Computed values

rev-vdW-DF2 predicts that substitutional Al at the Si site 3.8 Å below the Co/Si-terminated CoSi2(110) surface (remark: this method missed its lab check on pure metals) has a substitutional formation energy E_form (Al supplied by solid aluminum, Si removed to solid silicon) of 0.03 eV.

HSE06 on r2SCAN geometries predicts that an O atom (bonded to 2 In and 2 Zn at 1.91 to 2.25 Å) in amorphous In-Ga-Zn oxide (In:Ga:Zn = 5:1:3) (defect-free, quenched sample 4) (remark: such values missed their lab check; a learned potential made the glass) has an electric quadrupole coupling constant C_Q of the O-17 nucleus of -2.54 MHz.

r2SCAN predicts that a complex of an oxygen vacancy and silicon substituting for zirconium in monoclinic ZrO2 (charge +2, on the O site with 4 Zr at 2.15 to 2.27 Å and the O site with 3 Zr at 2.05 to 2.16 Å, atom: Zr with 6 O at 2.02 to 2.24 Å, 2.2 Å from the defect) has a QTAIM atomic charge of Zr in the ground state of 2.63 e and a Bader charge difference Δq of Zr (defective minus pristine crystal) of -0.03 e.

B2GP-PLYP-D3(BJ)//ωB97X-D3(BJ) gives the gas-phase dissociative electron attachment e⁻ + InMe2(NEt2) → InMe2⁻ + NEt2 (remark: not checked against measurements) a thermochemical reaction threshold ΔE(0 K) of 1.48 eV.

harmonic transition-state theory on optB88-vdW//rev-vdW-DF2 gives the reaction SiHCH3* → CH3* + SiH* on Si-terminated tetragonal MoSi2(112) (remark: the same calculation in rev-vdW-DF2 missed its lab check on barriers; the surface itself rearranges) a log10 of the reverse reaction rate per site in s⁻¹ at unit coverages and 300 °C of 1.0.

HSE06 predicts that N_O in amorphous In-Ga-Zn-O (In:Ga:Zn = 3:1:2) (O position, pre-defect bond distances (Å): 1.88 (Ga), 1.98 (Zn), 2.11 (In), 2.27 (In)) (remark: a learned potential made the glass; not checked against measurements, and a related check on crystals missed; one site in one model; may include the glass's own relaxation) has a (+/-) level relative to the valence band maximum of 1.25 eV.

r2SCAN predicts that oxygen interstitial defect in amorphous In-Ga-Zn oxide of metal composition In:Ga:Zn = 2:1:2 (at a site where it rests at charge 0 as a peroxide ion, with O bonded to Ga at 1.98 Å, In at 2.24 Å, and O bonded to Zn at 1.95 Å, Zn at 1.99 Å, Fermi level at the conduction band minimum, against ½O2) (remark: a learned potential made the glass; not checked against measurements, and a related check on crystals missed; one site in one model) has a formation energy at charge 0 of 0.70 eV and a formation energy at charge -2 of -0.67 eV.

HSE06 on r2SCAN+rVV10 geometries predicts that (Zn, Zr)-codoped AlN in the rocksalt structure (12.5% and 12.5% of cation sites, respectively) (zero pressure, one Al36Zn6Zr6N48 SQS) (remark: this method missed its lab check) has a calculated band gap E_g (counting any defect levels) of 2.58 eV.

PBEsol gives oxygen substituting for carbon in 3C-SiC in F-43m (net charge +2 e) an O–Si distance to the 4 nearest Si neighbors of 2.00 Å and a harmonic oxygen–silicon stretch constant for the 4 closest silicon atoms of -1.6 eV/Å².

RPBE on PBEsol geometries gives substitutional Mn on the Ti site at a prismatic ⟨a⟩ edge dislocation in Ti in P6_3/mmc (1/3⟨11-20⟩(1-100) slip system, line direction ξ = [0001], 1 defect per 9.2 Å of line length) (remark: the same calculation in r2SCAN missed its lab check in other metals) an E_b to the dislocation, positive if attractive of 0.71 eV.

PBEsol (partly with r2SCAN force constants) + T-matrix and Boltzmann transport predicts that palladium substituting for aluminum in α-Al2O3 in R-3c (net charge +1 per defect, number density 1 x 10^20/cm^3, scattering by free charge carriers excluded) (remark: the same calculation in r2SCAN missed its lab check on dopants that give free carriers; the defect's scattering is probably a little low) has a lattice thermal conductivity perpendicular to the c axis at 300 K of 28.9 W/(m·K) and a lattice thermal conductivity along the c axis at 300 K of 29.1 W/(m·K).

r2SCAN+rVV10 gives GaN(10-10) (initially clean) + 6.1 HF(ads) per nm² (0.99 nm² surface cell) a broken back-bond count per simulation cell of 0.0.